Computed values

SCAN predicts that trigonal Mg2PCl (space group #156) has an electron effective mass m* of 0.31 m_e. GFN1-xTB (tight binding) gives trigonal PbSi5C6 (space group #156) an electron effective mass m* of 0.73 m_e.